Compound  Case  Functional  Remark  Contribution of the assigned motion to the band [%]
Q³ α-cristobalite SiO$_2$(101) surface (4.9 SiOH nm⁻²)  band of the rock of CH3 bonded to Al (the higher in wavenumber of 2 such; 3 modes per cell) at the reacting site after the step O-SiMe3* + [AlMe2(OiPr)]2 → O-Al2Me3(OiPr)2* + SiMe4 (earlier: SiMe3(NMe2) binds at O-H and loses NMe2 as HNMe2), simulation cell of 1.6 nm²  r²SCAN+rVV10  the product may have lower forms; less sure, as it couples to atoms that were held  48
otherwise H-covered Si(001)-2×1  band of the wag of GeH2 bonded to Ge and Si (mixed with the twist of GeH2 bonded to Ge and Si; bend of SiH bonded to three Si; one mode per cell) at the reacting site after the step Ge2H6(g) → Ge2H5* + H* (at the two atoms of one dimer (bare Si and bare Si)), 2.4 nm² cell  r²SCAN+rVV10  the product may have lower forms  50
β-Si3N4(0001) with 6.0 NH2 and 6.0 NH per nm²  band of the wag of NH2 bonded to Hf and Si (mixed with the Si-N stretch of NH2 bonded to Hf and Si; the 4th highest in wavenumber of 4 such; one mode per cell) at the reacting site after the step N-H* + HfI4 → N-HfI3* + HI, 1.5 nm² cell  r²SCAN+rVV10  the product may have lower forms; less sure, as it couples to atoms that were held  29
amorphous InGaZnO$_4$ with 6.9 OH/nm²  band of the In-O stretch of OH bonded to Ga and In (mixed with the skeletal bend at OH bonded to Ga and In; skeletal bend at Mo bonded to Cl and four O; one mode per cell) at the reacting site before the step O-H* + O-MoO2Cl* → (O)2MoO2* + HCl (earlier: MoO2Cl2 binds at O-H and loses Cl as HCl), simulation cell of 1.2 nm²  r²SCAN+rVV10  one small patch, and a learned potential made the glass; less sure, as it couples to atoms that were held  48
Mo(110) (clean)  band of the umbrella of CH3 bonded to C (mixed with the antisymmetric deformation of CH3 bonded to C; the lower in wavenumber of 2 such; one mode per cell) at the reacting site before the step Et* + H* → C2H6 (earlier: C2H6 dissociates at a bond to H), simulation cell of 1.1 nm²  r²SCAN+rVV10  -  55
hydroxylated ($\bar{1}$11) surface of monoclinic HfO$_2$ with 2.3 terminal OH/nm² and 2.3 bridging OH/nm²  band of the Hf-O stretch of O bonded to three Hf and Si (one mode per cell) at the reacting site after the step O-H* + SiCl4 → O-SiCl3* + HCl, simulation cell of 1.3 nm²  r²SCAN+rVV10  the product may have lower forms; less sure, as it couples to atoms that were held  44